Simulation summary

GGA-PBE run on BeBC (P3̄m1, No. 164) finished: formation energy = 0.14 eV/atom
r2SCANh run on Mg3NiS4 (Pm-3m) finished: volume = 16.8 Å³/atom
r²SCAN run on K₂SnSe₂ (Pnma, No. 62) finished: formation energy = -1.08 eV/atom
derived from diffusion Monte Carlo on cohesion (with LDA's fixed nodes, against r2SCAN+rVV10) run on fluorite-type SrCl2 (Fm-3m) finished: lowering of the cohesive energy by diffusion Monte Carlo = 0.10 eV per atom
r²SCAN run on EuPtH₃ (Pm3̄m, No. 221) finished: formation energy = -0.64 eV/atom
GGA-PBE run on TiV₂Al (P4₂/mmc, No. 131) finished: volume = 14.8 Å³/atom
GGA-PBE run on Be(HF2)F (P212121) finished: calculated least direct gap = 7.99 eV
r²SCAN run on Ca(ClO₄)₂ (Fddd, No. 70) finished: formation energy = -0.63 eV/atom [expt.: Ca(ClO4)2 (Pbca): formation enthalpy = -737 kJ/mol (298.15 K)]
r2SCAN+rVV10 run on Tl₂ZnTe₄ (I4̄2d, No. 122) finished: formation energy = -0.26 eV/atom
vdW-DF3-opt2 run on CsRbO (R-3m) finished: calculated excess of a free layer's least direct gap over its band gap = 0.36 eV, depth of a free layer's highest filled level below the vacuum's = 2.06 eV, step in the vacuum level across a free layer = 0.36 eV, calculated excess of a free layer's band gap over the crystal's = -0.69 eV, net moment of a free layer = 0 μB per nm²
r²SCAN run on KHfReO₆ (Ima2, No. 46) finished: formation energy = -2.50 eV/atom
r2SCAN, under hydrostatic pressure run on GdNiBC (P4/nmm, No. 129) finished: bulk modulus under hydrostatic pressure = 162 GPa